DFT results

HSE06 + transition-state theory with r2SCAN prefactors predicts that interstitial H in a-InGaZnO4 cooled at a rate of 3 K ps⁻¹ (mean over sites) (remark: a learned potential made the glass; not checked against measurements; in r2SCAN it would probably ionise first at some sites) has a log10 rate constant (s⁻¹) at 100 °C for M–H → M′–H transfer over the lowest barrier, q = -1 of 3.7, a log10 rate constant (s⁻¹) at 250 °C for M–H → M′–H transfer over the lowest barrier, q = -1 of 6.4 and a log10 rate constant (s⁻¹) at 400 °C for M–H → M′–H transfer over the lowest barrier, q = -1 of 7.9.

hybrid DFT (HSE06) gives In on Sn's site beside a vacancy of S in free-standing monolayer 1T-SnS2 (remark: not checked against measurements) a complex binding energy (positive means attraction) for neutral pair from neutral constituents of 1.70 eV.

PBEsol on r2SCAN geometries gives a single interstitial W atom in a-Ta50Si20N30 (relaxed from the largest voids, mean over sites) (remark: not checked against measurements; a learned potential made the glass; the glass settled further at some sites) a formation energy with μ_W = E(bulk W) of 0.80 eV.

ωB97M-V//ωB97X-D3(BJ) predicts that the gas-phase dissociative ionization e⁻ + SiCl2(OtBu) → SiCl2 + OtBu⁺ (rearranged) + 2 e⁻ (remark: not checked against measurements) has a thermodynamic threshold (T = 0 K) of 8.78 eV.

DFT (r2SCAN) gives an O atom (bonded to 2 In and 2 Zn at 2.03 to 2.10 Å) in a-In-Zn-O (cation ratio In:Zn = 2:1) (defect-free, quenched sample 1) (remark: such values missed their lab check; a learned potential made the glass) an electric quadrupole coupling constant C_Q of the O-17 nucleus of 2.71 MHz and an EFG tensor asymmetry of 0.45.

LAK with a full core hole on r2SCAN geometries gives an O atom (neighbours In at 2.08 Å (which has 5 O), In at 2.11 Å (6 O), In at 2.15 Å (5 O)) in In-Ga-Zn oxide (amorphous, 4:2:3 metal atomic ratio) (defect-free, quenched sample 2, 1 eV broadening, energy scale calibrated to ZnO's measured peak) (remark: such values missed their lab check; a learned potential made the glass) an O K-edge absorption onset at a cross section of 0.25 Mb of 531.05 eV, an O K-edge XAS intensity-weighted average energy (IWAE, 528–548 eV) of 538.41 eV, an O K-edge NEXAFS peak position (1st of 4) of 532.5 eV, an energy of the 2nd of 4 maxima in the oxygen K-edge X-ray absorption spectrum of 535.2 eV, an E_peak (O K-edge absorption, peak 3 of 4) of 539.5 eV and an E_peak (O K-edge XAS, peak 4 of 4) of 545.1 eV.

HSE06-D3(BJ)//r2SCAN+rVV10 gives the reaction O-SiHCl2* + H → O-SiCl2* + H2 (hydrogen abstraction by a radical; following O-H* + SiHCl3 → O-SiHCl2* + HCl; the grafted Si is bonded to one O of the surface) on hydroxylated α-cristobalite SiO2(101) (single silanols, 4.9 OH/nm²) (1.63 nm² cell) a calculated E_gap (thin slab, incl. surface states, before reaction) of 7.79 eV, a vacuum-aligned highest occupied eigenvalue of the initial slab of -9.00 eV, a slab LUMO energy relative to vacuum before the reaction step of -1.21 eV, a calculated gap between the highest occupied and lowest unoccupied levels of the thin slab at the transition state (surface states included) of 4.46 eV, a calculated thin-slab band gap with surface states for the product surface after any gaseous product has desorbed of 3.08 eV and an E_HOMO (slab, vs. vacuum, after reaction, any gas product removed) of -6.78 eV.

ωB97X-D3(BJ) predicts that gaseous InH3(NHMe2)⁻ (doublet, in loosely held pieces, anion of: (dimethylamine)trihydridoindium) (remark: the ion is at best metastable) has a zero-point energy of 2.975 eV.

LAK ΔSCF on r2SCAN geometries gives an O atom (neighbours Zn at 1.87 Å (which has 4 O), In at 2.05 Å (5 O), In at 2.07 Å (6 O); 2.4 Å from the defect) at interstitial H (charge -1; as H on metal; nearest metals Ga at 1.6 Å, Zn at 2.1 Å, In at 2.7 Å, Zn at 3.2 Å and Ga at 3.3 Å) in In-Ga-Zn oxide (amorphous, 1:3:6 metal atomic ratio) (remark: not checked against measurements; a learned potential made the glass; usually not the lowest form at this charge; includes a lasting rearrangement of the glass; without the cell's charged background, about 0.2 eV higher per unit of positive charge) an O 1s chemical shift in binding energy, referenced to the average of all O sites in the defect-free film of -0.84 eV.

CCSD(T)//ωB97X-D3(BJ) predicts that the gas-phase dissociative ionization e⁻ + Se(vinyl)Cl → SeCl⁺ + C2H3 + 2 e⁻ (remark: not checked against measurements) has a thermodynamic threshold (T = 0 K) of 12.36 eV.

r2SCAN+rVV10 gives rock salt Al0.83Sc0.17N with O on 6.25% of the anion sites and compensating vacancies on 2.08% of the cation sites (stress-free, one quasi-random Al39Sc8N45O3 cell) a crystal volume per cation-sublattice site of 17.53 Å³.

r2SCAN + defect scattering theory predicts that a nitrogen interstitial defect in Zr3Al [Pm-3m] (remark: not checked against measurements) has a dρ_0/dc (c → 0) of 33.2 μΩ cm per at.%.